1. LiCN4H2O (P-1): HSE12 theoretical minimum vertical band gap 6.217 eV
2. tetragonal ordered Ge0.25Si0.75(100) surface (P-4m2), 13.6 Å thick hydrogen-passivated film: DFT (r2SCAN) theoretical minimum vertical band gap 1.064 eV